First-principles data

## pyrophanite (manganese titanate), gap: HSE06, wavelength: 589, thickness: 500
r²SCAN+U with independent particles and HSE06's gap results
spread of the onset of absorption between polarisations: 0.00 eV
absorption coefficient at 589 nm: 0.00 per μm
limiting solar efficiency of a film 500 nm thick: 0.7 %
electronic permittivity by independent particles: 5.05
Abbe number: 15.0

## monoclinic zinc arsenate [No. 14]
G0W0 from r²SCAN results
calculated band gap by G0W0: 5.31 eV

## orthorhombic TbPt4Ag intermetallic [No. 65]
r2SCAN results
remark: 4f moments left out
net moment: 0.0 μB/atom

## tetragonal MgPd2Al intermetallic [No. 123]
r2SCAN results
bulk modulus: 126 GPa

## orthorhombic PbAl2O5 (lead aluminum oxide) [No. 63]
r2SCAN results
volume: 12 Å³/atom

## triclinic cesium tetramolybdate [No. 2]
r²SCAN+rVV10 results
calculated band gap: 3.5 eV

## orthorhombic GdCuZn2 intermetallic [No. 63]
r2SCAN results
largest atomic moment: 7.13 μB
magnetisation: 1.26 T
size of the spin polarisation at Fermi level: 17 %
lead of parallel spins over the best other order: 21 meV per magnetic atom

## monoclinic ZnCoSi2O6 [No. 15]
HSE06 results
calculated least direct gap: 4.71 eV
density: 4.10 g/cm³
energy above competing phases: 26 meV/atom

## triclinic Fe7Sc(PO4)8 [No. 1], (001) surface
r²SCAN+U results
surface energy: 0.6 J/m2

## Bi4Te3S3 [R3m]
r²SCAN+rVV10 results
density: 7.20 g/cm³
energy above competing phases: 14 meV/atom
cohesive energy: 3.05 eV/atom

## monoclinic Ag4In4(TeO4)(SeO4)7 [No. 8]
DD-r²SCANH with spin-orbit coupling results
calculated band gap: 4.2 eV

## monoclinic Dy3BiO3 (dysprosium bismuth oxide) [No. 12]
r2SCAN results
shear modulus: 48 GPa
Young's modulus: 126 GPa